First-principles data

DFT-HSE06 run on YAuSi (No. 194), DFT-r2SCAN optimised crystal structure finished: Fermi velocity averaged over the Fermi surface = 6.15 ×10⁵ m/s
DFT-PBEsol run on Ni13In9 (C2/m), r2SCAN structure, axes b < c < a finished: Fermi velocity averaged over the Fermi surface = 3.32 ×10⁵ m/s